DFT results

indium, thin film exposing the (001) face, ≈11 Å thick, In → Ag substitution at the outermost In sites; PBE; average DOS within approximately ±0.2 eV of the Fermi level: 0.460 states/eV per atom
rock-salt tin telluride, (110) surface, 11.3 Å thick layer; revPBE; work function Φ: 4.22 eV [experimental value: SnTe (cubic, Fm-3m): work function = 5.4 eV (298 K)]
η-Sn4Au (#68); PBEsol; average DOS within approximately ±0.2 eV of the Fermi level: 0.442 states/eV per atom
boron nitride, neutral nitrogen on the boron site (NB) in a sheet, 32-atom supercell; SCAN; E_vac − E_CBM: 0.94 eV
tetragonal Al4In (#139); LDA (remark: doubtful: the k-mesh, or the interpolation on it, may be too coarse); average DOS within approximately ±0.4 eV of the Fermi level: 0.444 states/eV per atom
monoclinic Al5Ni2 (#12), (100) surface, 4.4 Å thick layer; LDA; work function Φ: 4.27 eV
orthorhombic MoIrO5 (#38), (010) surface, 7.9 Å thick layer; PBE; average DOS within approximately ±0.2 eV of the Fermi level: 0.335 states/eV per atom
tetragonal ZnMg3O4 (#123), neutral hydrogen interstitial defect (H_i), in-plane strain: +1.6% biaxial, plane: (001), cell size: 32 atoms, μi = μi(pure element); LDA (remark: doubtful: it includes the strain energy of another functional's geometry); formation energy E_f: 2.19 eV
NbP2 (C2/m), (100) surface, 7.7 Å film; LDA (remark: doubtful: it includes the strain energy of another functional's geometry); γ_surf: 2.47 J m-2
greenockite (cadmium sulfide); PBEsol; length of lattice vector a: 4.130 Å; lattice constant c: 6.721 Å [experimental value: a = 4.135, c = 6.712 Å (wurtzite, 298 K, X-ray diffraction)]
monoclinic BiSb3S3Te3 (#8), 2D form, N = 2 layers; LDA (remark: doubtful); ionisation energy: 5.30 eV
trigonal Al2GaPAs2 (#156), neutral arsenic vacancy (VAs) (next to 1 Al and 3 Ga), 24-atom supercell; PBE (remark: doubtful); net μ_spin per cell: 0.150 Bohr magnetons; largest on-site spin moment: 0.015 Bohr magnetons
tetragonal tantalum carbide (#139); r²SCAN; calculated VBM–CBM gap: 0.00 eV
hexagonal In2ZnMg3 (#189), neutral boron interstitial defect (B_i), 36-atom cell, μi = μi(pure element); PBE (remark: doubtful); formation energy E_f: 1.65 eV
hexagonal magnesium telluride (#181), (10-10) surface, 6.5 Å thick layer; r²SCAN; ionisation energy: 5.56 eV
orthorhombic BiSbTe3 (#71); PBEsol+D3(BJ); average DOS within approximately ±0.4 eV of the Fermi level: 0.663 states/eV per atom
HfZrN2 (P-6m2), (11-20) surface, 9.4 Å film; optB88-vdW; average DOS within approximately ±0.2 eV of the Fermi level: 0.503 states/eV per atom
trigonal In3NP2 (#156), (11-20) surface, 3.9 Å thick layer; r²SCAN; E_vac − E_CBM: 3.73 eV
orthorhombic Nb4TaHfN6 (#38), neutral niobium vacancy (VNb) (site 1 of 4), 24-atom cell, μi = μi(pure element); PBE (remark: doubtful: it includes the strain energy of another functional's geometry); formation energy E_f: 2.49 eV
orthorhombic SnSi3 (#63), neutral fluorine interstitial defect (F_i), 32-atom supercell; r²SCAN; largest host-atom relaxation distance: 0.950 Å
monoclinic PZT 50/50 (#6), substitutional fluorine on the oxygen site (FO) (next to 1 Zr), substituted fraction x = 1/18; PBE; calculated maximum gap around the Fermi energy: 2.649 eV; calculated highest occupied to lowest unoccupied eigenvalue gap: 0.000 eV
KBe2BO3F2 (R32), neutral F vacancy, 36-atom cell, from the pure elements; SevenNet-0 (machine-learned potential); formation energy E_f: 4.94 eV
rhombohedral Al2Ga3As4Sb (#160); HSEsol; calculated maximum gap around the Fermi energy: 0.741 eV; calculated highest occupied to lowest unoccupied eigenvalue gap: 0.741 eV
monoclinic InTeI (#14), 2D form, 1-layer; r2SCAN+D3(BJ); average nearest-neighbor distance: 2.753 Å; height difference Δz between the highest and lowest atoms: 4.955 Å; length of lattice vector a: 7.800 Å; cell length b: 8.344 Å
calcite-type InBO3 (R-3c), neutral B vacancy, 40-atom cell; mBJ; net μ_spin per cell: 3 Bohr magnetons; largest on-site spin moment: 0.914 Bohr magnetons
monoclinic Sb4Se3Te3 (#12), (010) surface, 4.1 Å thick layer; PBE; average nearest-neighbor distance: 2.665 Å; film thickness (nucleus to nucleus): 5.103 Å; minimum distance between any two atoms: 2.570 Å
monoclinic IrZr3Hf4Si8 (#6); PET-OMat-S (machine-learned potential); atomic volume: 16.9 Å³ per atom
hexagonal Co6MoTi (#187); PBE; average DOS within approximately ±0.4 eV of the Fermi level: 1.156 states/eV per atom
IrCS4 (P21/c), (010) surface, 5.7 Å film; PBEsol; work function Φ: 4.71 eV
tetragonal NbTaMgO6 (#113), (001) surface, 9.2 Å thick layer; HSE06; calculated VBM–CBM gap: 3.31 eV
tetragonal NiFe4 (#87), (110) surface, 9.0 Å thick layer; PBE; magnetization M: 2.35 μB/atom
radium, thin film exposing the (110) face, ≈11 Å thick, Ra → Ba substitution at the outermost Ra sites; r²SCAN; average DOS within approximately ±0.2 eV of the Fermi level: 1.042 states/eV per atom